HSE06+D3 gives perovskite strontium germanate (remark: of the electrons alone, at long wavelengths) an optical refractive index of 1.98 and a birefringence of 0.000.
In the lab, ZnGa2O4 (Fd-3m) shows a refractive index of 1.936 (spinel, single crystal, at 800 nm, ellipsometry). revPBE+D3 predicts that spinel zinc gallate (Fd-3m, no. 227) (remark: of the electrons alone, at long wavelengths) has an optical refractive index of 2.05 and a birefringence of 0.000.
r2SCAN with independent particles and HSE06's gap, at long wavelengths predicts that Eu2W3O12 (europium(III) tungstate) (C2/c, no. 15) (on the r2SCAN structure) has an optical refractive index of 1.98 and a birefringence of 0.0632.
RPBE gives scheelite-type barium molybdate (I41/a, no. 88) (remark: of the electrons alone, at long wavelengths) an optical refractive index of 1.82 and a birefringence of 0.0154.
When CdSe (P63mc) is measured, the refractive index is 2.5 (300 K) and the size of the birefringence is 0.019 (single crystal, positive uniaxial). revPBE+D3 gives cadmoselite (cadmium selenide) (remark: of the electrons alone, at long wavelengths) an optical refractive index of 2.67 and a birefringence of 0.0172.
r2SCAN0 predicts that Mg4 Nb2 O9 (P-3c1, no. 165) (remark: of the electrons alone, at long wavelengths) has an optical refractive index of 1.87 and a birefringence of 0.0187.
PBE+D3 predicts that Ba3 Ni1 O9 Sb2 (P63mc, no. 186) (remark: of the electrons alone, at long wavelengths) has an optical refractive index of 2.46 and a birefringence of 0.0534.
Experiment gives Ca2MgSi2O7 (P-421m) a refractive index of 1.63 (akermanite, at 589 nm, single value for birefringent crystal) and a size of the birefringence of 0.006 (åkermanite). RPBE gives melilite-type dicalcium magnesium disilicate (remark: of the electrons alone, at long wavelengths) an optical refractive index of 1.68 and a birefringence of 0.0144.